compound & system & theory & remark & O 1s binding energy shift in the initial-state approximation, relative to the O mean in the pristine film [eV] & initial-state contribution to the O 1s binding energy shift, referenced to the same atom with no defect present [eV] \\
\hline
low-density amorphous structure of InGaZnO$_4$ at 5.24 grams per cubic centimetre & O atom (bonded to 3 In; to 4 In without the defect; 3.54 Å from the defect) at interstitial H (charge +1; as a hydroxyl; nearest metals In at 2.8 Å, Zn at 2.9 Å, In at 3.0 Å, Zn at 3.0 Å and In at 3.1 Å) & r2SCAN & not checked against measurements; a learned potential made the glass; includes a lasting rearrangement of the glass; without the cell's charged background, about 0.2 eV higher per unit of positive charge; with the core hole its sign may differ & -0.35 & -0.28 \\